1. IrRh2V in P4/mmm: r²SCAN magnetic moment 0.00 μB/atom
2. SnTe2 in P-3m1: r2SCAN+rVV10 magnetic moment 0.00 μB/atom
3. Ni3Sr6NaO12 in R32: r2SCAN+U magnetic moment 0.05 μB/atom
4. VAgF7 in Imma: r²SCAN magnetic moment 0.00 μB/atom